Simulation summary

With r²SCAN+U, we obtain for FeSrO$_2$Br (C2/m) a largest on-site spin moment (sphere-integrated) of 3.82 μB.